| formula | system | method | remark | result |
|---|---|---|---|---|
| As–Te pair (neutral atoms, isolated) | lowest electronic state found, interaction energy divided by the bare nuclear Coulomb repulsion | scalar-relativistic r2SCAN | not checked against measurements | screening function of the repulsive pair potential at 1.4 Å 0.00203; screening function of the repulsive pair potential at 1.5 Å 0.00138; screening function of the repulsive pair potential at 1.6 Å 0.000893; screening function of the repulsive pair potential at 1.8 Å 0.000250; screening function of the repulsive pair potential at 2 Å -8.9e-05; screening function of the repulsive pair potential at 2.2 Å -0.000242 |
| Mn–Ru pair (neutral atoms, isolated) | lowest electronic state found, interaction energy divided by the bare nuclear Coulomb repulsion | scalar-relativistic r2SCAN | not checked against measurements | screening function of the repulsive pair potential at 1.2 Å 0.00253; screening function of the repulsive pair potential at 1.3 Å 0.00150; screening function of the repulsive pair potential at 1.4 Å 0.000842; screening function of the repulsive pair potential at 1.5 Å 0.000429; screening function of the repulsive pair potential at 1.6 Å 0.000172; screening function of the repulsive pair potential at 1.8 Å -6.03e-05 |